First-principles data

Pt2AgSe4 (P2/m), neutral Pt-on-Ag antisite, 28-atom cell | r2SCAN | mean outward shift of the defect site's first shell of neighbours: -0.152 Å | largest shift of a host atom: 0.284 Å